CsLiS [P4/nmm], interstitial H by r2SCAN+rVV10, against HSE06's band edges → interstitial hydrogen donor depth EC − ED 1.23 eV, acceptor transition level relative to the valence band maximum 2.23 eV, ionization energy of the deepest defect level, measured from the nearer band edge 1.23 eV
TaVO5 [P2_1/c], H_i by r2SCAN+rVV10, against HSE06's band edges → interstitial hydrogen donor depth EC − ED 0.45 eV, ionization energy of the deepest defect level, measured from the nearer band edge 0.45 eV
Ba5W2O11 [Immm], H_i by r2SCAN+rVV10, against HSE06's band edges → interstitial hydrogen donor depth EC − ED 1.05 eV, acceptor transition level relative to the valence band maximum 4.01 eV, ionization energy of the deepest defect level, measured from the nearer band edge 1.05 eV
ThCl4 [I41/a], interstitial H by r2SCAN+rVV10, against HSE06's band edges → interstitial hydrogen donor depth EC − ED 1.98 eV, acceptor transition level relative to the valence band maximum 3.41 eV, ionization energy of the deepest defect level, measured from the nearer band edge 1.98 eV
CaMg2S3 [P-3m1], interstitial H by r2SCAN+rVV10, against HSE06's band edges → interstitial hydrogen donor depth EC − ED 1.60 eV, acceptor transition level relative to the valence band maximum 2.26 eV, ionization energy of the deepest defect level, measured from the nearer band edge 1.60 eV
In6WO12 [R-3], interstitial H by a hydrogen-like model (on r2SCAN's band mass) → interstitial hydrogen donor depth EC − ED 0.00 eV, ionization energy of the deepest defect level, measured from the nearer band edge 0.00 eV
potassium lanthanum sulfide (KLaS2) [R-3m], H_i by r2SCAN, against HSE06's band edges → interstitial hydrogen donor depth EC − ED 1.29 eV, acceptor transition level relative to the valence band maximum 2.22 eV, ionization energy of the deepest defect level, measured from the nearer band edge 1.29 eV
Ba2Bi2O5 [P21/c], interstitial H by r2SCAN+rVV10, against HSE06's band edges → interstitial hydrogen donor depth EC − ED 0.26 eV, ionization energy of the deepest defect level, measured from the nearer band edge 0.26 eV
SrGeTeO6 [P312], H_i by r2SCAN, against HSE06's band edges → interstitial hydrogen donor depth EC − ED 0.92 eV, acceptor transition level relative to the valence band maximum 4.46 eV, ionization energy of the deepest defect level, measured from the nearer band edge 0.92 eV
tetragonal CsPb2Cl5 [I4/mcm], H_i by r2SCAN, against HSE06's band edges → interstitial hydrogen donor depth EC − ED 1.87 eV, acceptor transition level relative to the valence band maximum 2.96 eV, ionization energy of the deepest defect level, measured from the nearer band edge 1.87 eV
KLuSnO4 [Pnma], H_i by a hydrogen-like model (on r2SCAN+rVV10's band mass) (remark: a hydrogen-like estimate) → interstitial hydrogen donor depth EC − ED 0.05 eV, ionization energy of the deepest defect level, measured from the nearer band edge 0.05 eV
lithium iodate (LiIO3) [P6_3], H_i by r2SCAN+rVV10, against HSE06's band edges → interstitial hydrogen donor depth EC − ED 1.62 eV, acceptor transition level relative to the valence band maximum 4.20 eV, ionization energy of the deepest defect level, measured from the nearer band edge 1.62 eV
cesium tetrachloropalladate(II) (Cs2PdCl4) [P4/mmm], H_i by r2SCAN+rVV10, against HSE06's band edges → interstitial hydrogen donor depth EC − ED 1.47 eV, acceptor transition level relative to the valence band maximum 2.67 eV, ionization energy of the deepest defect level, measured from the nearer band edge 1.47 eV
CaLu2O4 [Pnma], H_i by r2SCAN+rVV10, against HSE06's band edges → interstitial hydrogen donor depth EC − ED 2.08 eV, acceptor transition level relative to the valence band maximum 3.24 eV, ionization energy of the deepest defect level, measured from the nearer band edge 2.08 eV